DFT results

Compound  Symmetry  System  Method  Calculated band gap [eV]
Ge4SSeTe2  R3m, No. 160  at 1.5 gigapascals  HSE06  0.6